Simulation summary

We ran DFT (r2SCAN) on tetragonal ZnGa2S4 [#111] and found that its rms displacement along one axis at 298 K (Zn) is 0.105 Å, its rms displacement along one axis at 298 K (Ga) is 0.095 Å and its rms displacement along one axis at 298 K (S) is 0.096 Å.